{"formula": "cubic perovskite calcium titanate", "xc": "GW (G₀W₀@LDA)", "computed smallest direct gap [eV]": 3.966, "measured": "CaTiO3 (orthorhombic perovskite, Pnma): smallest direct gap = 3.5 eV (Gamma-Gamma, approximate)"}